Q: What does EAM (force field) give for B2 NiAl ([001], [110] shear strain component = +4.5%) (remark: without LO-TO splitting)?
A: The highest optical phonon frequency at Γ is 352 1/cm.

Q: What does DFT (PBEsol) give for CdHg2ZnTe4 (P-4m2) (-2% biaxial strain in the (110) plane) (remark: without LO-TO splitting)?
A: The highest optical phonon frequency at Γ is 173 1/cm.

Q: What does PET-MAD-S 1.6 (machine-learned potential) give for AlB$_4$N$_4$P (No. 160) (remark: without LO-TO splitting)?
A: The highest optical phonon frequency at Γ is 1156 1/cm.

Task: estimate the BEEF-vdW result for Al$_2$RuCu (No. 225) (remark: without LO-TO splitting).
Answer: highest optical phonon frequency at Γ 310 1/cm

Task: estimate the rVV10 result for AlB2N2P (P3m1) (remark: without LO-TO splitting).
Answer: highest optical phonon frequency at Γ 996 1/cm

Q: What does SevenNet-l3i5 (machine-learned potential) give for BaTl2 (Imma) (remark: without LO-TO splitting)?
A: The highest optical phonon frequency at Γ is 74 1/cm.

Q: What does PET-MAD-S 1.6 (machine-learned potential) give for RbLiHfF$_6$ (No. 149) (remark: without LO-TO splitting)?
A: The highest optical phonon frequency at Γ is 576 1/cm.

Task: estimate the DFT (PBEsol) result for ordered SnS0.25Se0.25Te0.5 (R-3m) (P = 6 GPa) (remark: without LO-TO splitting).
Answer: highest optical phonon frequency at Γ 215 1/cm